Computed values

Within r2SCAN+rVV10//rev-vdW-DF2, CH3 adsorbed on Al/Rh-terminated RhAl(110) precovered with 5.9 P per nm² (1.01 nm² cell) (remark: the same calculation in rev-vdW-DF2 missed its lab check on clean surfaces) is found to have an adsorption energy E<sub>ads</sub> (negative = bound) of -2.55 eV and an adsorption energy difference from the bare surface (positive if weaker) of -0.65 eV. SiH2(NHtBu)2 adsorbed on fluorinated bixbyite Y2O3(111), with 3.1 bridging F per nm² (molecularly adsorbed at 0.52 per nm²) was studied in rev-vdW-DF2//r2SCAN+rVV10 (remark: not checked against measurements), where its adsorption energy (negative if bound) equals -1.72 eV. Within RPBE//rev-vdW-DF2, CHCOH adsorbed on RuAl(110) exposing both Al and Ru atoms (remark: the same calculation in rev-vdW-DF2 missed its lab check) is found to have an adsorption energy E<sub>ads</sub> (negative = bound) of -2.57 eV and a formation energy referenced to gas-phase CH<sub>4</sub>, H<sub>2</sub>O and H<sub>2</sub> of 3.07 eV. SiMe3(NHSiMe3) adsorbed on hydroxylated wurtzite ZnO(0001), with 5.6 bridging OH per nm² (molecularly adsorbed at 0.92 per nm²) was studied in RPBE-D3//r2SCAN+rVV10 (remark: not checked against measurements; the slab has an unscreened polarization field; a bond of the surface opens), where its adsorption energy (negative if bound) equals -1.17 eV. Within r2SCAN+rVV10//rev-vdW-DF2, Ir(Me-amd)(CO)2 adsorbed on Ir(111) precovered with 6.2 CH3 per nm² (1.61 nm² cell, Me-amd: N,N'-dimethylacetamidinate) (remark: the same calculation in rev-vdW-DF2 missed its lab check on clean surfaces) is found to have an adsorption energy E<sub>ads</sub> (negative = bound) of -2.40 eV and an adsorption energy difference from the bare surface (positive if weaker) of 1.56 eV. aniline adsorbed on bare Ge(111), with adatoms and rest atoms (2×2) (molecularly adsorbed at 0.60 per nm²) was studied in HSE06-D3//r2SCAN+rVV10 (remark: the same calculation in r2SCAN+rVV10 missed its lab check; a bond of the surface opens), where its adsorption energy (negative if bound) equals -1.09 eV. Al(N(CH3)2)3 adsorbed on Al/Ni-terminated NiAl(110) precovered with 3.0 (Cp) per nm² (supercell area of 1.64 nm²) was studied in rev-vdW-DF2 (remark: this method missed its lab check on clean surfaces), where its adsorption energy E<sub>ads</sub> (negative = bound) equals -0.82 eV. Within rev-vdW-DF2//r2SCAN+rVV10, XeF2 adsorbed on bare bixbyite In2O3(111) (coverage 0.56 per nm², intact) (remark: not checked against measurements; at best metastable, as a reacted form is lower in r2SCAN+rVV10) is found to have an adsorption energy (negative if bound) of -0.73 eV. Within rev-vdW-DF2, W(CO)<sub>6</sub> on the bare platinum (111) surface (molecularly adsorbed at 0.94 per nm²) (remark: the same calculation in r2SCAN+rVV10 missed its lab check; at best metastable, as a reacted form is lower in r2SCAN+rVV10) is found to have an adsorption energy (negative if bound) of -2.22 eV. Within RPBE//rev-vdW-DF2, an atomic Cl adsorbate on the Si termination of CoSi<sub>2</sub>(111) after preadsorption of Co to an areal density of 5.4 atoms/nm² (supercell area of 1.12 nm²) (remark: the same calculation in rev-vdW-DF2 missed its lab check on clean surfaces) is found to have an adsorption energy E<sub>ads</sub> (negative = bound) of -2.94 eV and an adsorption energy difference from the bare surface (positive if weaker) of -0.20 eV. acetylacetone (enol) adsorbed on Si(100)-(2×1), with one Br on each dimer atom (molecularly adsorbed at 0.85 per nm²) was studied in RPBE-D3//r2SCAN+rVV10 (remark: not checked against measurements), where its adsorption energy (negative if bound) equals -0.42 eV. Within r2SCAN+rVV10//rev-vdW-DF2, Al(C<sub>2</sub>H<sub>5</sub>)<sub>2</sub>Cl at Al-terminated ZrAl<sub>3</sub>(110) (D0₂₃ phase) (remark: the same calculation in rev-vdW-DF2 missed its lab check; some starts fell apart, so it may be short-lived) is found to have an adsorption energy E<sub>ads</sub> (negative = bound) of -1.77 eV and an energy of formation from Al(s), CH<sub>4</sub>(g), HCl(g) and H<sub>2</sub>(g) of 0.25 eV. Co(tmeda)Cl2 adsorbed on Co/Si-terminated CoSi(100) precovered with 2.6 N(CH3)2 per nm² (1.56 nm² cell, tmeda: tetramethylethylenediamine) was studied in RPBE//rev-vdW-DF2 (remark: the same calculation in rev-vdW-DF2 missed its lab check on clean surfaces; an adsorbed state may be short-lived), where its adsorption energy E<sub>ads</sub> (negative = bound) equals 1.26 eV and its adsorption energy difference from the bare surface (positive if weaker) equals 2.40 eV. adsorbed HCHO on Ru(0001) with preadsorbed CH<sub>2</sub>CHCH<sub>2</sub> at 2.9 per nm² (supercell area of 1.02 nm²) was studied in RPBE//rev-vdW-DF2 (remark: the same calculation in rev-vdW-DF2 missed its lab check on clean surfaces), where its adsorption energy E<sub>ads</sub> (negative = bound) equals -0.42 eV and its adsorption energy difference from the bare surface (positive if weaker) equals 0.17 eV. methanol adsorbed on clean TiC(100) (molecularly adsorbed at 0.82 per nm²) was studied in rev-vdW-DF2 (remark: the same calculation in r2SCAN+rVV10 missed its lab check), where its adsorption energy (negative if bound) equals -0.74 eV. Within optB88-vdW//rev-vdW-DF2, Ti(CH3)2Cp2 adsorbed on Si/Ti-terminated C54-TiSi2(131) (axes a < b < c) (remark: the same calculation in rev-vdW-DF2 missed its lab check) is found to have an adsorption energy E<sub>ads</sub> (negative = bound) of -1.94 eV and a formation energy relative to Ti(s), CH<sub>4</sub>(g) and H<sub>2</sub>(g) of 9.33 eV. Within RPBE-D3//r2SCAN+rVV10, MoCl<sub>5</sub> adsorbed on hydroxylated β-Ga<sub>2</sub>O<sub>3</sub>(010) with 5.8 terminal OH and 5.8 bridging OH per nm² (molecularly adsorbed at 0.73 per nm²) (remark: not checked against measurements; at best metastable, as a reacted form is lower in r2SCAN+rVV10; a bond of the surface opens) is found to have an adsorption energy (negative if bound) of -1.85 eV. Within optB88-vdW//rev-vdW-DF2, SiCl<sub>4</sub> on NiSi(111) with mixed Ni/Si termination and a dmap precoverage of 1.9 per nm² (1.54 nm² cell, dmap: 1-dimethylamino-2-propoxide) (remark: the same calculation in rev-vdW-DF2 missed its lab check on clean surfaces; the layer has a lower arrangement that the search missed) is found to have an adsorption energy E<sub>ads</sub> (negative = bound) of -0.64 eV. C<sub>2</sub>H<sub>6</sub> on chlorine-terminated monoclinic HfO<sub>2</sub>(-111) with terminal and bridging Cl densities of 2.3 and 6.9 per nm² (molecularly adsorbed at 0.76 per nm²) was studied in r2SCAN+rVV10 (remark: not checked against measurements), where its adsorption energy (negative if bound) equals -0.23 eV. NO adsorbed on a free monolayer of WSe2 (coverage 0.66 per nm², intact) was studied in RPBE-D3//r2SCAN+rVV10 (remark: not checked against measurements), where its adsorption energy (negative if bound) equals -0.14 eV. Within r2SCAN+rVV10, O<sub>3</sub> on an isolated monolayer of MoSe<sub>2</sub> (molecularly adsorbed at 0.66 per nm²) (remark: not checked against measurements; the gap nearly closes, so it's sensitive to the cell and method) is found to have an adsorption energy (negative if bound) of -0.33 eV. SiH<sub>2</sub>Cl<sub>2</sub> on the clean zb-ZnS(110) surface (molecularly adsorbed at 0.82 per nm²) was studied in RPBE-D3//r2SCAN+rVV10 (remark: the same calculation in r2SCAN+rVV10 missed its lab check), where its adsorption energy (negative if bound) equals -0.44 eV. SiH<sub>2</sub>Cl<sub>2</sub> on fluorinated MgO(111) with bridging F at a surface density of 13.1 nm⁻² (molecularly adsorbed at 1.09 per nm²) was studied in rev-vdW-DF2//r2SCAN+rVV10 (remark: not checked against measurements), where its adsorption energy (negative if bound) equals -0.24 eV. tetrakis(dimethylamido)hafnium(IV) on the bare (0001) face of rhenium (molecularly adsorbed at 0.95 per nm²) was studied in rev-vdW-DF2 (remark: the same calculation in r2SCAN+rVV10 missed its lab check), where its adsorption energy (negative if bound) equals -3.33 eV. Within rev-vdW-DF2//r2SCAN+rVV10, acetic acid adsorbed on amorphous Ta2O5 with 4.7 OH per nm² (molecularly adsorbed at 0.79 per nm²) (remark: not checked against measurements; one small patch, and a learned potential made the glass; the surface is metastable, as it has a lower form; at best metastable, as a reacted form is lower in r2SCAN+rVV10) is found to have an adsorption energy (negative if bound) of -1.12 eV. Within r2SCAN+rVV10//rev-vdW-DF2, SiH2Cl2 adsorbed on Si-terminated IrSi(011) (axes b < a < c) precovered with 2.5 CH2CHCH2 per nm² (supercell area of 1.57 nm²) (remark: the same calculation in rev-vdW-DF2 missed its lab check on clean surfaces) is found to have an adsorption energy E<sub>ads</sub> (negative = bound) of -0.39 eV. CF<sub>2</sub> on the bare copper (110) surface (molecularly adsorbed at 0.93 per nm²) was studied in rev-vdW-DF2 (remark: the same calculation in r2SCAN+rVV10 missed its lab check), where its adsorption energy (negative if bound) equals -1.80 eV. MoCl5 adsorbed on Mo(321) precovered with 5.4 Al per nm² (1.11 nm² cell) was studied in rev-vdW-DF2 (remark: this method missed its lab check on clean surfaces; it may split as it lands), where its adsorption energy E<sub>ads</sub> (negative = bound) equals -4.94 eV. Within optB88-vdW//rev-vdW-DF2, O<sub>3</sub> adsorbed on the MeCp-precovered Rh(111) surface (1.9 MeCp/nm²) (supercell area of 1.57 nm²) (remark: the same calculation in rev-vdW-DF2 missed its lab check on clean surfaces; an adsorbed state may be short-lived; it may split as it lands) is found to have an adsorption energy E<sub>ads</sub> (negative = bound) of -3.09 eV. Within rev-vdW-DF2//r2SCAN+rVV10, SiH3(NMe2) adsorbed on β-Si3N4(10-10) with 4.5 NH2 and 4.5 NH per nm² (molecularly adsorbed at 0.76 per nm²) (remark: not checked against measurements) is found to have an adsorption energy (negative if bound) of -0.48 eV. CF<sub>2</sub> adsorbate on the clean (110) face of rutile-structured GeO<sub>2</sub> (molecularly adsorbed at 0.93 per nm²) was studied in RPBE-D3//r2SCAN+rVV10 (remark: not checked against measurements; depends on the slab's thickness), where its adsorption energy (negative if bound) equals -1.68 eV. Within optB88-vdW//rev-vdW-DF2, HCl/Si-terminated Mo<sub>3</sub>Si(110) with an C precoverage of 8.9 nm⁻² (supercell area of 1.35 nm²) (remark: the same calculation in rev-vdW-DF2 missed its lab check on clean surfaces; the surface itself rearranges; may include a further rebuilding of the surface) is found to have an adsorption energy E<sub>ads</sub> (negative = bound) of -0.35 eV and an adsorption energy difference from the bare surface (positive if weaker) of -0.05 eV.